At the DFT (PBEsol) level, Al_6 on clean GaAs(110) (most stable configuration found, no reaction with the surface) (remark: the same calculation in r2SCAN+rVV10 missed its lab check; the flat form isn't level) shows an energy gain per atom on clustering of isolated adatoms (positive if clustering is favourable) of 0.62 eV, a detachment energy of one atom to an isolated adatom of 0.95 eV, a per-atom energy with the bulk metal as zero of 0.67 eV, an energy released per atom on forming the adsorbed cluster from free gas-phase atoms (positive if exothermic) of 3.14 eV, an energy to split into supported clusters of 4 and 2 atoms of 1.11 eV and an energy to split into supported clusters of 3 and 3 atoms of 1.50 eV.
At the HSE06+D3(BJ)//r²SCAN+rVV10 level, Ru_4 cluster on the clean α-Al2O3(0001) surface (most stable configuration found, no reaction with the surface) (remark: the same calculation in r2SCAN+rVV10 missed its lab check; the program warned about an electronic state; the flat form isn't level) shows an energy gain per atom on clustering of isolated adatoms (positive if clustering is favourable) of 1.76 eV, an energy released per atom on forming the adsorbed cluster from free gas-phase atoms (positive if exothermic) of 3.40 eV and an energy to split into supported clusters of 2 and 2 atoms of 3.22 eV.
According to r²SCAN+rVV10, a 5-atom Sb cluster on TiN(111) capped by 1 ML NH occupying the N sites of the following layer (most stable configuration found, no reaction with the surface) (remark: this method missed its lab check; an idealized termination) has an energy gain per atom on clustering of isolated adatoms (positive if clustering is favourable) of 2.01 eV, a detachment energy of one atom to an isolated adatom of 1.83 eV, an energy released per atom on forming the adsorbed cluster from free gas-phase atoms (positive if exothermic) of 2.38 eV and an energy to split into supported clusters of 3 and 2 atoms of 2.19 eV.
According to rev-vdW-DF2, 2-atom Re cluster on H-passivated Si(111) with one H per surface Si atom (most stable isomer identified, with any surface reaction) (remark: the same calculation in r2SCAN+rVV10 missed its lab check; it reacts with the surface, and a lower structure may well be missing) has an energy gain per atom on clustering of isolated adatoms (positive if clustering is favourable) of 0.24 eV, a per-atom energy with the bulk metal as zero of 3.21 eV and an energy released per atom on forming the adsorbed cluster from free gas-phase atoms (positive if exothermic) of 4.87 eV.
According to HSE06+D3(BJ)//r²SCAN+rVV10, In_4 on clean MgO(100) (most stable configuration found, no reaction with the surface) (remark: the same calculation in r2SCAN+rVV10 missed its lab check) has an energy gain per atom on clustering of isolated adatoms (positive if clustering is favourable) of 1.09 eV, an energy released per atom on forming the adsorbed cluster from free gas-phase atoms (positive if exothermic) of 2.02 eV and an energy to split into supported clusters of 2 and 2 atoms of 1.92 eV.
According to rev-vdW-DF2, a 2-atom Ni cluster on bare Ge(100), with buckled dimers (p(2×2)) (lowest form found, including any reaction with the surface) (remark: the same calculation in r2SCAN+rVV10 missed its lab check; an atom lies within the surface; it reacts with the surface, and a lower structure may well be missing) has an energy gain per atom on clustering of isolated adatoms (positive if clustering is favourable) of 0.40 eV and a per-atom energy with the bulk metal as zero of 0.32 eV.
According to DFT (PBEsol), a cluster of 4 Mo atoms on Ru(0001) precovered with 0.25 ML of O at hcp sites in a (2×2) pattern (most stable configuration found, no reaction with the surface) (remark: the same calculation in r2SCAN+rVV10 missed its lab check; a larger cell may hold a lower, longer shape; rests on an intact structure that is metastable against reacting with the surface) has an energy gain per atom on clustering of isolated adatoms (positive if clustering is favourable) of 0.79 eV, a detachment energy of one atom to an isolated adatom of 0.97 eV, a per-atom energy with the bulk metal as zero of 1.55 eV, an energy released per atom on forming the adsorbed cluster from free gas-phase atoms (positive if exothermic) of 5.57 eV and an energy to split into supported clusters of 2 and 2 atoms of 1.24 eV.
At the DFT (PBEsol) level, Ta_5 on clean TaC(100) (most stable configuration found, no reaction with the surface) (remark: the same calculation in r2SCAN+rVV10 missed its lab check) shows an energy gain per atom on clustering of isolated adatoms (positive if clustering is favourable) of 1.79 eV, a detachment energy of one atom to an isolated adatom of 1.40 eV, a per-atom energy with the bulk metal as zero of 1.37 eV and an energy released per atom on forming the adsorbed cluster from free gas-phase atoms (positive if exothermic) of 7.56 eV.
According to DFT (PBEsol), a supported Ti_5 cluster on a single layer of MoS2 (most stable configuration found, no reaction with the surface) (remark: the same calculation in r2SCAN+rVV10 missed its lab check; rests on an intact structure that is metastable against reacting with the surface) has an energy gain per atom on clustering of isolated adatoms (positive if clustering is favourable) of 1.48 eV, a detachment energy of one atom to an isolated adatom of 1.97 eV, a per-atom energy with the bulk metal as zero of 1.31 eV, an energy released per atom on forming the adsorbed cluster from free gas-phase atoms (positive if exothermic) of 4.52 eV and an energy to split into supported clusters of 3 and 2 atoms of 1.43 eV.
According to r²SCAN+rVV10, a supported Bi_2 cluster on a single layer of WSe2 (most stable configuration found, no reaction with the surface) (remark: this method missed its lab check) has an energy gain per atom on clustering of isolated adatoms (positive if clustering is favourable) of 1.03 eV, a detachment energy of one atom to an isolated adatom of 2.06 eV and an energy released per atom on forming the adsorbed cluster from free gas-phase atoms (positive if exothermic) of 1.32 eV.
At the RPBE level, Cu(111)-supported Al2 cluster (most stable configuration found, no reaction with the surface) (remark: the same calculation in r2SCAN+rVV10 missed its lab check) shows an energy gain per atom on clustering of isolated adatoms (positive if clustering is favourable) of 0.16 eV, a detachment energy of one atom to an isolated adatom of 0.33 eV, a per-atom energy with the bulk metal as zero of 0.36 eV and an energy released per atom on forming the adsorbed cluster from free gas-phase atoms (positive if exothermic) of 2.80 eV.
At the rev-vdW-DF2 level, a supported Cu_4 cluster on a single layer of MoTe2 (most stable configuration found, no reaction with the surface) (remark: the same calculation in r2SCAN+rVV10 missed its lab check) shows an energy gain per atom on clustering of isolated adatoms (positive if clustering is favourable) of 0.71 eV, a detachment energy of one atom to an isolated adatom of 1.10 eV, a per-atom energy with the bulk metal as zero of 1.53 eV, an energy released per atom on forming the adsorbed cluster from free gas-phase atoms (positive if exothermic) of 2.07 eV and an energy to split into supported clusters of 2 and 2 atoms of 1.24 eV.